DFT results

GGA-PBE run on TaNb4CN4 (space group P-6m2) finished: density of states within about 0.2 eV of the Fermi level = 0.302 states/eV per atom